DFT results

Task: estimate the DFT-PBEsol result for Ca₇MgC₁₆ [Fmmm, No. 69] (remark: doubtful: the cell and its end members may not have kept one structure).
Answer: E_mix (ref. MgC₂ and CaC₂, both P42/mnm) 5.568 meV per atom